Simulation summary

With r²SCAN+rVV10, we obtain for the reaction HfCp(NMe2)3 → C11H22HfN3* + H* (by C-H scission; HfCp(NMe2)3 = (cyclopentadienyl)tris(dimethylamido)hafnium) at a full inhibitor layer of methanesulfonic acid (bound by MeSO3H → CH3SO3* + ½ H2; 5.4 per nm²) on bare Cu(111) (1.48 nm² cell) (remark: a spectator ligand has slipped on or left its metal; an unconfirmed saddle; the inhibitors move aside, over an unknown barrier; the reference layer relaxed to a lower form) a reacting C-H distance at the transition state of 1.50 Å, a reacting H-Cu distance at the transition state of 2.74 Å and a reacting C-Cu distance at the transition state of 3.28 Å.

With r²SCAN+rVV10, we obtain for the reaction Hf(NMe2)4 → C8H23HfN4* + H* (by C-H scission; Hf(NMe2)4 = tetrakis(dimethylamido)hafnium) at a full inhibitor layer of acetic acid (bound by AcOH → C2H3O2* + ½ H2; 7.6 per nm²) on bare Ru(0001) (1.57 nm² cell) (remark: the inhibitors move aside, over an unknown barrier) a reacting C-H distance at the transition state of 1.75 Å, a reacting H-Ru distance at the transition state of 1.76 Å and a reacting C-Ru distance at the transition state of 3.39 Å.

Calculations on the reaction Mo(NMe2)4 → C8H23MoN4* + H* (by C-H scission; Mo(NMe2)4 = tetrakis(dimethylamido)molybdenum) at a full inhibitor layer of acetylacetone (enol) (bound by Hacac → C5H7O2* + ½ H2; 2.7 per nm²), less one molecule per cell, on bare W(110) (1.48 nm² cell) with r²SCAN+rVV10 (remark: an unconfirmed saddle) yield a reacting C-H distance at the transition state of 1.53 Å, a reacting H-W distance at the transition state of 1.84 Å and a reacting C-W distance at the transition state of 2.53 Å.